Calculated properties

the (101)[010] symmetric tilt grain boundary in θ-CuAl2 was studied in GGA-PBEsol (remark: not checked against measurements; a lower structure may exist), where its W_sep equals 2.41 J m-2.
the Σ29 (520)[001] symmetric tilt grain boundary in rock-salt TiN was studied in r²SCAN (remark: not checked against measurements), where its grain boundary energy equals 1.987 J m-2 and its interface excess volume per area equals 0.76 Å.